First-principles data

OFR2 predicts that VPt2S6 (P-3m1) (at 8 GPa) has a density of electronic states g(E) within roughly 0.2 eV on either side of the Fermi level of 0.304 states/eV per atom, a spin polarization P close to the Fermi level of 65.80 % and a max. atomic spin moment m<sub>s</sub> of 1.345 μB.
AM05 gives Pt<sub>4</sub>Cu<sub>3</sub>Al (I4/mmm) ((001)-plane biaxial strain: +2%) a density of electronic states g(E) within roughly 0.2 eV on either side of the Fermi level of 0.361 states/eV per atom.
DFT-PBEsol predicts that Ga<sub>3</sub>AsTe<sub>3</sub> (R3m) (P = 1.5 GPa) has a density of electronic states g(E) within roughly 0.2 eV on either side of the Fermi level of 0.334 states/eV per atom.
TPSS predicts that IrIn<sub>4</sub> (Im-3m) (at the lattice parameters of FeIn<sub>4</sub>) has a density of electronic states g(E) within roughly 0.2 eV on either side of the Fermi level of 0.748 states/eV per atom.
optB88-vdW predicts that a sheet of TaSSe has a density of electronic states g(E) within roughly 0.2 eV on either side of the Fermi level of 0.853 states/eV per atom and an average in-plane Young's modulus of the sheet of 99.57 N/m.
rev-vdW-DF2 gives ordered Hf<sub>0.2</sub>Ti<sub>0.8</sub>N (Immm) (+1% uniaxial deformation along [010]) a density of electronic states g(E) within roughly 0.2 eV on either side of the Fermi level of 0.417 states/eV per atom.
DFT (LDA) predicts that Sc<sub>3</sub>As<sub>2</sub>Se (P-3m1) (at the lattice parameters of Sc<sub>3</sub>As<sub>2</sub>S) has a density of electronic states g(E) within roughly 0.2 eV on either side of the Fermi level of 0.287 states/eV per atom.
DFT-r2SCAN predicts that Ni<sub>2</sub>AgPt<sub>4</sub> (Imm2) has a density of electronic states g(E) within roughly 0.2 eV on either side of the Fermi level of 0.819 states/eV per atom, a spin polarization P close to the Fermi level of -49.32 % and a max. atomic spin moment m<sub>s</sub> of 0.987 μB.